[HSE06] HfTi₂Ni₂Si₃ (Pm), copper on the nickel site (5-fold site), 1 in 8: DOS near EF (about ±0.4 eV) = 0.520 states/eV per atom
[r²SCAN+rVV10] Ca₂MgNi₄Sb₃ (P4̄m2), neutral antimony vacancy (5-fold site), 30-atom cell: DOS near EF (about ±0.4 eV) = 0.661 states/eV per atom
[r2SCAN] Ti2VMo5 (I4/mmm): DOS near EF (about ±0.4 eV) = 1.022 states/eV per atom
[PBEsol] In3NAsSb (Cm), neutral N vacancy, 36-atom cell: DOS near EF (about ±0.4 eV) = 0.198 states/eV per atom
[HSE12] TaPt₂S₂Se₄ (Cm), neutral antisite sulfur on the selenium sublattice (site 3 of 4), 27-atom cell: DOS near EF (about ±0.4 eV) = 0.219 states/eV per atom
[HSEsol] TaNi (P4/mmm), neutral Ni vacancy, 32-atom cell: DOS near EF (about ±0.4 eV) = 0.733 states/eV per atom
[PBEsol] Pd₂In₃ (P3̄m1), nickel on the indium site (6-fold site), 1 in 18: DOS near EF (about ±0.4 eV) = 0.439 states/eV per atom
[r2SCAN] PtCu5 (Cm), Co substituting for Cu (site 5 of 5), 1 in 30: DOS near EF (about ±0.4 eV) = 0.377 states/eV per atom, electron spin polarization in an energy window around EF = -6.19 %, M_tot per cell = 2.23 μB, maximum atom-resolved spin moment = 2.018 μB
[HSE06] Ba₂MgZn₃Ga₄ (P4̄m2), neutral zinc vacancy (5-fold site), 30-atom cell: DOS near EF (about ±0.4 eV) = 0.446 states/eV per atom
[r²SCAN+rVV10] Pt₂NiCu₅ (Pbam), neutral antisite nickel on the copper sublattice (site 3 of 3), 32-atom cell: DOS near EF (about ±0.4 eV) = 0.773 states/eV per atom
[HSE06] Ba₃ScTi₂O₉ (P3̄m1), neutral barium vacancy (site 1 of 2), 30-atom cell: DOS near EF (about ±0.4 eV) = 0.124 states/eV per atom, maximum atom-resolved spin moment = 0.856 μB
[rev-vdW-DF2] Zr3SSe3Te2 (P3m1), Nb substituting for Zr (site 3 of 3), 1 in 12: DOS near EF (about ±0.4 eV) = 0.342 states/eV per atom